m-HfO$_{2}$ (100) slab in vacuum (P21/c, 2 cation layers), clean slab by r2SCAN+rVV10 (remark: not checked against measurements) -> interlayer spacing between cation layers 1 and 2 (numbered from the surface, averaged over both faces) 2.085 angstrom
a free-standing (111) film of 5 cation layers cut from polar orthorhombic (Pca21) ZrO2, polar axis c, with 4 × (O replaced by NH) on each face per 46 Å² cell by r2SCAN+rVV10 (remark: not checked against measurements) -> vertical distance from cation layer 1 to cation layer 2, counted from the surface with positive bound charge 2.913 angstrom, vertical distance from cation layer 2 to cation layer 3, counted from the surface with positive bound charge 2.987 angstrom, vertical distance from cation layer 3 to cation layer 4, counted from the surface with positive bound charge 2.983 angstrom, vertical distance from cation layer 4 to cation layer 5, counted from the surface with positive bound charge 2.877 angstrom
m-Hf$_{0.5}$Zr$_{0.5}$O$_{2}$ ($\bar{1}$01) slab in vacuum (P21/c, 6 cation layers), Hf and Zr ordered on alternating planes, unpassivated by r2SCAN+rVV10 (remark: not checked against measurements) -> interlayer spacing between cation layers 1 and 2 (numbered from the surface, averaged over both faces) 1.732 angstrom, interlayer spacing between cation layers 2 and 3 (numbered from the surface, averaged over both faces) 1.812 angstrom, interlayer spacing between cation layers 3 and 4 (numbered from the surface, averaged over both faces) 2.048 angstrom